First-principles data

At the MS1 level, Ta2HfSnSe8 (C2/m) (remark: doubtful: it includes the strain energy of another functional's geometry) shows a ΔE_mix vs. P2/m TaSnSe4 and P2/m TaHfSe4 of 14.26 meV/atom. At the r²SCAN+D3(BJ) level, NbSSe (P3m1, #156) (remark: without LO-TO splitting) shows a highest-frequency Γ mode without LO–TO splitting of 384 cm-1. According to HSE06, YAgSeS (Cm, #8) has a volume per atom of 24.9 Å3/atom. According to r2SCAN, Mg2HgZn2Se5 (R3m, #160) has a formation energy of -0.95 eV atom⁻¹. According to MS1, LaFe2C2 (I4/mmm) (+3% biaxial strain in the (001) plane) has a volume per atom of 12.6 Å3/atom. According to rVV10, CuAuC8N6 (Cm, #8) (remark: doubtful: it relaxed to a cell whose proportions differ from the given one's by over 8%) has a formation energy of 0.40 eV atom⁻¹. According to r²SCAN+D3(BJ)-ATM, K2AlF5 (potassium pentafluoroaluminate) (P4/mmm, #123) (remark: without LO-TO splitting) has a highest-frequency Γ mode without LO–TO splitting of 641 cm-1. According to PBEsol, Rb2NaLiS2 (P-4m2, #115) has a volume per atom of 25.3 Å3/atom. At the TM level, InAsO3 (R3m) shows a formation energy of -1.46 eV atom⁻¹. According to PET-OMAD-S (machine-learned potential), PbGe7 (I-42m, #121) has an arithmetic mean of the Voigt and Reuss shear moduli of 29.64 GPa, an isotropic Young's modulus in the Voigt–Reuss–Hill (VRH) scheme of 75.42 GPa, a C11 of 83.57 GPa, a C12 of 40.92 GPa, a C13 of 41.30 GPa and a C33 of 82.38 GPa. At the PBEsol level, ZnIn4As4S (R3m) (remark: without LO-TO splitting) shows a highest-frequency Γ mode without LO–TO splitting of 297 cm-1. At the r2SCAN level, AgCuHgSiS4 (I-4, #82) (remark: without LO-TO splitting) shows a highest-frequency Γ mode without LO–TO splitting of 496 cm-1. At the PBEsol level, Ti2Au (I4/mmm, #139) shows a formation energy of -0.37 eV atom⁻¹. At the PET-OMat-S (machine-learned potential) level, MoWCo6 (Cmmm, #65) shows an arithmetic mean of the Voigt and Reuss shear moduli of 118.6 GPa, an isotropic Young's modulus in the Voigt–Reuss–Hill (VRH) scheme of 301.9 GPa, an ω_max(Γ) of the simulation cell of 249.1 cm-1, a ΔE_mix vs. I4/mmm MoCo3 and I4/mmm WCo3 of 0.525 meV/atom, a Voigt-Reuss-Hill Poisson ratio ν_VRH of 0.273 and a vL (polycrystal) of 5.804 km/s. At the PET-OMat-S (machine-learned potential) level, Ta3Cr2 (I4/mmm, #139) shows a formation energy of -0.03 eV atom⁻¹. At the LDA level, PtMoTe4 (P-6m2, #187) shows a C33 of 58.68 GPa, a C44 of 30.39 GPa and a Voigt-Reuss-Hill Poisson ratio ν_VRH of 0.255.